Simulation summary

* isolated Pb adatom on H-passivated Si(111) with one H per top-layer Si atom: HSE06//r2SCAN+rVV10 (remark: the same calculation in r2SCAN+rVV10 missed its lab check on barriers; it has partly or wholly broken a bond of the surface; assumes that the spin changes freely along the path) lowest hopping diffusion barrier 0.710 eV
* single C adatom on monolayer WS2: HSE06//r2SCAN+rVV10 (remark: the same calculation in r2SCAN+rVV10 missed its lab check on barriers; assumes that the spin changes freely along the path) lowest hopping diffusion barrier 0.788 eV
* a single Cl adatom on Al(100): RPBE (remark: the same calculation in r2SCAN+rVV10 missed its lab check on barriers) lowest hopping diffusion barrier 0.031 eV
* oxygen adatom on copper (110): r2SCAN+rVV10 (remark: this method missed its lab check on barriers) lowest hopping diffusion barrier 0.141 eV, activation energy for adatom hopping in the second easiest direction 0.452 eV
* a single Pt adatom on monolayer 1T-PtSe2: r2SCAN+rVV10 (remark: this method missed its lab check on barriers) lowest hopping diffusion barrier 0.091 eV
* single adsorbed platinum atom on (110)-oriented molybdenum strained 3% in biaxial tension: r2SCAN+rVV10 (remark: not checked against measurements) lowest hopping diffusion barrier 0.553 eV
* isolated In adatom on clean wurtzite ZnO(10-10): HSE06//r2SCAN+rVV10 (remark: the same calculation in r2SCAN+rVV10 missed its lab check on barriers; the program warned about an electronic state) lowest hopping diffusion barrier 0.124 eV, activation energy for adatom hopping in the second easiest direction 1.373 eV
* single Co adatom on the Ta(110) surface whose outermost layer is one-quarter Pt: RPBE (remark: not checked against measurements; the added element's arrangement is assumed) lowest hopping diffusion barrier 0.700 eV, surface exchange barrier 0.654 eV
* isolated Pd adatom on H-terminated Ge(100)-(2×1) (one H per dimer atom): HSE06//r2SCAN+rVV10 (remark: the same calculation in r2SCAN+rVV10 missed its lab check on barriers; the adatom is metastable, as it's lower once it enters or rearranges the surface; it may sink or react before it hops) lowest hopping diffusion barrier 0.575 eV, activation energy for adatom hopping in the second easiest direction 0.691 eV
* a single Nb adatom on monolayer 1T-HfS2: HSE06//r2SCAN+rVV10 (remark: the same calculation in r2SCAN+rVV10 missed its lab check on barriers; may depend on the cell and k-mesh) lowest hopping diffusion barrier 1.382 eV
* one Mo atom coadsorbed with 0.25 monolayer of S on Ir(111): r2SCAN+rVV10 (remark: not checked against measurements; the search for paths was incomplete; a lower route may have been missed; the adatom is metastable, as it's lower once it enters or rearranges the surface; it may sink or react before it hops; the added element's arrangement is assumed) lowest hopping diffusion barrier 0.866 eV
* isolated gold atom adsorbed on pristine monoclinic ZrO2(-111): HSE06//r2SCAN+rVV10 (remark: the same calculation in r2SCAN+rVV10 missed its lab check on barriers) lowest hopping diffusion barrier 0.265 eV, activation energy for adatom hopping in the second easiest direction 0.323 eV
* antimony adatom on tungsten (211): PBEsol (remark: the same calculation in r2SCAN+rVV10 missed its lab check on barriers) lowest hopping diffusion barrier 0.408 eV, activation energy for adatom hopping in the second easiest direction 1.443 eV
* indium adatom on rhodium (100): r2SCAN+rVV10 (remark: this method missed its lab check on barriers; the program warned about an electronic state) lowest hopping diffusion barrier 0.551 eV
* antimony adatom on gold (100): RPBE (remark: the same calculation in r2SCAN+rVV10 missed its lab check on barriers) lowest hopping diffusion barrier 0.853 eV
* single Hf adatom on monolayer WSe2: r2SCAN+rVV10 (remark: this method missed its lab check on barriers; the adatom is metastable, as it's lower once it enters or rearranges the surface) lowest hopping diffusion barrier 0.609 eV